First-principles data

formula & space group & system & theory & remark & result & measured \\
\hline
zinc-blende CdS & F-43m & - & HSE06 & - & calculated VBM–CBM gap 2.19 eV & band gap 2.42 eV (sphalerite, 298 K) \\
CdHgSe₂ & P4/mmm, tetragonal & in the unit cell of CdHgS₂ & MN12-L & - & near-Fermi-level density of states (DOS, window half-width ≈ 0.2 eV) 0.266 states/eV per atom; mean Fermi speed 6.804 10⁵ m/s & - \\
Hf2ZrTi3Sn3 & Amm2 & - & HSE06 & - & mean atomic volume 20.4 A^3/atom & - \\
Hf₃W & Immm, orthorhombic & - & WC & doubtful: it includes the strain energy of another functional's geometry & formation enthalpy 0.08 eV/atom & - \\
Sb₂AsTe & C2/m, monoclinic & - & PET-MAD-S 1.6 (machine-learned potential) & doubtful & mean atomic volume 27.8 A^3/atom & - \\
MgHf4TiNi6 & Imm2 & +1% biaxial strain in the (001) plane & PBEsol & - & mean atomic volume 15.1 A^3/atom & - \\
Zn2Cd2SSeTe2 & Amm2 & -0.8% biaxial strain in the (001) plane & PBEsol+D3(BJ) & doubtful: the differences between the cells may be largely numerical noise or rounding & average electron effective mass 0.09 m_e & - \\
C₃H₅N₃O₄ & Cc, monoclinic & - & PET-MAD-S 1.6+D3(BJ) (machine-learned potential) & - & wavenumber of the lowest-lying optical phonon at the Brillouin zone centre (negative if imaginary) 58.79 1/cm & - \\
W₄Ru₂CoCu & Amm2, orthorhombic & ε_[001] = +2%, uniaxial & r2SCAN & - & maximum first-shell bond length around ruthenium 2.765 Å; mean lateral strain ε_lat -0.613 % & - \\
C2H3AgClN & P21/m & at 4.5 GPa & rev-vdW-DF2 & - & mean atomic volume 11.1 A^3/atom & - \\
Y2FePt3Si4 & P-4m2 & - & vdW-DF-C09 & - & near-Fermi-level density of states (DOS, window half-width ≈ 0.2 eV) 0.423 states/eV per atom & - \\
CO₂ & P4₂/mnm, tetragonal & - & LDA & doubtful: it includes the strain energy of another functional's geometry & total-energy difference E − E_Pa-3 5.64 meV atom⁻¹ & - \\
C₂₀H₁₈ & C2, monoclinic & - & PBE0 & - & calculated Eg (direct) 4.846 eV & - \\
HfNbAg & I4mm, tetragonal & - & MACE-MPA-0 (machine-learned potential) & without LO-TO splitting & highest Γ-point phonon frequency 173 1/cm & - \\
Y2Mn3RuSi4 & P-4m2 & - & HSE06 & doubtful & mean atomic volume 17.1 A^3/atom & - \\
Mo₂CoPtAl₈ & R3, rhombohedral & biaxially strained by -4.5% in the (10-10) plane, cell otherwise fixed & r2SCAN & - & calculated VBM–CBM gap 0.00 eV & - \\